First-principles data

At the r2SCAN+rVV10 level, a Mg3SiTe(0001) slab [R-3m] shows an IP of 5.19 eV.
At the r²SCAN level, Sr2Mg2ON2 [R-3m] shows a theoretical bandgap of 2.50 eV.